Computed values

Q: What does LAK on r2SCAN geometries give for an O atom (bonded to 3 In at 2.09 to 2.11 Å) in low-density non-crystalline InGaZnO4 (mass density 4.75 g/cm³) (defect-free, quenched sample 2) (remark: such values missed their lab check; a learned potential made the glass)?
A: The C_Q (e²qQ/h) of ¹⁷O is 3.85 MHz.